compound & case & method & remark & result \\
\hline
β-Si3N4(0001) with a mixed termination of 6.0 OH nm⁻² and 6.0 NH nm⁻² & etch step (*N)2(*NH)SiF + H2O(g) → (*N)(*NH)SiF(OH) + *NH (H2O breaking the Si-N back bond (to *N)), 1.50 nm² supercell & r²SCAN+rVV10 & one edge is a state of the slab's back; the surface is metastable, as it has a lower form & slab HOMO energy vs. vacuum before the reaction step -6.56 eV; lowest unoccupied level of the slab relative to the vacuum level before reaction -1.94 eV \\
(101) surface of α-cristobalite SiO2 with 4.9 Q³ silanols per nm² & reaction O-WF5* + H → O-WF4* + HF (ligand's removal by a hydrogen atom; following O-H* + WF6 → O-WF5* + HF; the grafted W is bonded to one O of the surface), 1.63 nm² surface cell & r²SCAN+rVV10 & - & energy of the slab's highest occupied state with respect to vacuum after reaction and desorption of any gaseous byproduct -5.38 eV; slab ε_LUMO referenced to the vacuum level (after the step, any evolved gas removed) -4.40 eV; μ_after − μ_before for the surface in this step (per cell, outward component, without any gaseous product) -0.34 e Å \\